Simulation summary

DFT (PBE) gives hexagonal GdInPb (space group P6_3/mmc, No. 194) (remark: doubtful) a density of states within about 0.2 eV of the Fermi level of 1.453 states/eV per atom and a spin polarisation near the Fermi level of -42.07 %.
MS2 predicts that rhombohedral TiNbCAl (space group R3m, No. 160) (keeping the TiNbCSi lattice) has a density of states within about 0.2 eV of the Fermi level of 0.322 states/eV per atom and a mean Fermi velocity of 3.609 10⁵ m/s.
WC predicts that CdAuAlO4 (space group R3m) has a density of states within about 0.2 eV of the Fermi level of 0.274 states/eV per atom.
DFT (LDA) predicts that trigonal SnMoS2Se2 (space group P3m1, No. 156) has a density of states within about 0.2 eV of the Fermi level of 0.271 states/eV per atom.
AM05 gives titanium nitride (TiN) a density of states within about 0.2 eV of the Fermi level of 0.401 states/eV per atom, a mean Fermi velocity of 7.358 10⁵ m/s, a shear modulus (Hill average) of 197.4 GPa, a Young's modulus (Hill average) of 486.9 GPa, an elastic constant C11 of 646.7 GPa and an elastic constant C12 of 132.4 GPa. Experiment gives it a shear modulus of 192 GPa (cubic), a Young's modulus of 440 GPa, a C11 of 625 GPa (cubic) and a C12 of 165 GPa (cubic).
DFT (LDA) predicts that tetragonal silver gallium oxide (AgGaO2) (space group P4/mmm, No. 123) (remark: doubtful) has a density of states within about 0.2 eV of the Fermi level of 0.235 states/eV per atom.
DFT (PBE) gives rhombohedral ZrAl (space group R-3m, No. 166) a density of states within about 0.2 eV of the Fermi level of 0.878 states/eV per atom and a mean Fermi velocity of 4.041 10⁵ m/s.
PBE+D3 predicts that rhombohedral Bi3As5 (space group R3m, No. 160) (remark: doubtful) has a density of states within about 0.2 eV of the Fermi level of 0.082 states/eV per atom.
PBE+D3(BJ) gives rhombohedral LiHN2O6 (space group R32, No. 155) (remark: doubtful) a density of states within about 0.2 eV of the Fermi level of 0.496 states/eV per atom.
PW91 gives γ′-TaCo3 (+3% isotropic strain within the (111) plane) a density of states within about 0.2 eV of the Fermi level of 1.003 states/eV per atom and a mean Fermi velocity of 2.450 10⁵ m/s.
DFT (PBEsol) predicts that cubic Li2MgPb (space group Fm-3m, No. 225) has a density of states within about 0.2 eV of the Fermi level of 0.247 states/eV per atom and a mean Fermi velocity of 8.490 10⁵ m/s.
DFT (PBEsol) gives orthorhombic Mn2Co3Pt3 (space group Pmm2, No. 25) a density of states within about 0.2 eV of the Fermi level of 1.469 states/eV per atom, a spin polarisation near the Fermi level of 17.15 % and a largest spin moment on one atom of 2.936 μB.
PBE+U predicts that V3C2F (space group P-4m2) has a density of states within about 0.2 eV of the Fermi level of 0.237 states/eV per atom, a spin polarisation near the Fermi level of 88.07 % and a largest spin moment on one atom of 1.954 μB.
LAK predicts that monoclinic GePb3C3Sn (space group Pm, No. 6) (-1% isotropic strain within the (100) plane) has a density of states within about 0.2 eV of the Fermi level of 0.154 states/eV per atom.
WC gives Na2TiCrO6 (space group P4/mmm) a density of states within about 0.2 eV of the Fermi level of 0.244 states/eV per atom.
RPBE predicts that tetragonal CoRh (space group P4/mmm, No. 123) (at p = 12 GPa) has a density of states within about 0.2 eV of the Fermi level of 1.220 states/eV per atom, a spin polarisation near the Fermi level of -29.14 % and a largest spin moment on one atom of 1.728 μB.
r2SCAN+D3(BJ) gives cubic Ag2AuAsCl6 (space group Fm-3m, No. 225) a density of states within about 0.2 eV of the Fermi level of 0.114 states/eV per atom.
rev-vdW-DF2 gives tetragonal tungsten triselenide (WSe3) (space group P4/nmm, No. 129) (remark: doubtful) a density of states within about 0.2 eV of the Fermi level of 0.318 states/eV per atom.
WC predicts that PdIn (space group Pm-3m) has a density of states within about 0.2 eV of the Fermi level of 0.355 states/eV per atom.
DFT (PBE) gives tetragonal Li3AuBr4 (space group I4/mmm, No. 139) a density of states within about 0.2 eV of the Fermi level of 0.089 states/eV per atom.
PW91 gives monoclinic ordered PdNiSi0.5Ge1.5 (space group Pm, No. 6) a density of states within about 0.2 eV of the Fermi level of 0.345 states/eV per atom.
DFT (LDA) gives hexagonal AuCuIn (space group P6_3/mmc, No. 194) a density of states within about 0.2 eV of the Fermi level of 0.194 states/eV per atom.
DFT (PBE) gives hexagonal close-packed aluminum (initially HCP) a density of states within about 0.2 eV of the Fermi level of 0.430 states/eV per atom, a shear modulus (Hill average) of 19.93 GPa, a Young's modulus (Hill average) of 54.93 GPa and an energy relative to the fcc structure of 32.07 meV/atom. When Al (Fm-3m) is measured, the shear modulus is 27 GPa (291 K). When Al (fcc, Fm-3m) is measured, the Young's modulus is 72 GPa (293 K).
BLYP predicts that beta-titanium has a density of states within about 0.2 eV of the Fermi level of 2.371 states/eV per atom and a mean Fermi velocity of 2.917 10⁵ m/s.
rVV10 predicts that trigonal GeV3C3Sn (space group P3m1, No. 156) has a density of states within about 0.2 eV of the Fermi level of 0.690 states/eV per atom.
DFT (PBE) gives hexagonal Li2ZnNbO4 (space group P-6m2, No. 187) (keeping the Li2ZnVO4 lattice) (remark: doubtful) a density of states within about 0.2 eV of the Fermi level of 0.049 states/eV per atom.
WC predicts that WC-type molybdenum mononitride (space group P-6m2, No. 187) has a density of states within about 0.2 eV of the Fermi level of 0.529 states/eV per atom and a mean Fermi velocity of 6.405 10⁵ m/s.
DFT (PBEsol) predicts that orthorhombic Ni5Ga3 (space group Cmmm, No. 65) ([001] axis strained uniaxially by +2%) has a density of states within about 0.2 eV of the Fermi level of 0.500 states/eV per atom, an energy relative to the unstrained cell of 2.271 meV/atom and a uniaxial stress, positive in tension of 3.139 GPa.
DFT (PBEsol) gives cubic CuZr (space group Pm-3m, No. 221) (+1.5% isotropic strain within the (111) plane) a density of states within about 0.2 eV of the Fermi level of 1.372 states/eV per atom, a mean Fermi velocity of 2.998 10⁵ m/s, an energy relative to the unstrained cell of 4.779 meV/atom and a mean in-plane stress, positive in tension of 2.833 GPa.
DFT (r2SCAN) predicts that tetragonal WCu (space group P4/mmm, No. 123) has a density of states within about 0.2 eV of the Fermi level of 0.791 states/eV per atom and a mean Fermi velocity of 4.871 10⁵ m/s.
DFT (PBE) gives Zn2PbAs (space group Pm) a density of states within about 0.2 eV of the Fermi level of 0.443 states/eV per atom and a mean Fermi velocity of 7.877 10⁵ m/s.
DFT (PBE) gives Co2NiSi6 (space group P-3m1) a density of states within about 0.2 eV of the Fermi level of 0.238 states/eV per atom.